Computed values

r2SCAN gives the (100) facet of Ag4CdGd (F-43m, cubic) an E_vac − EF of 4.16 eV.

r2SCAN predicts that the (210) facet of IrSbSm (Pnma, orthorhombic) has a γ_surf of 1.13 J m⁻².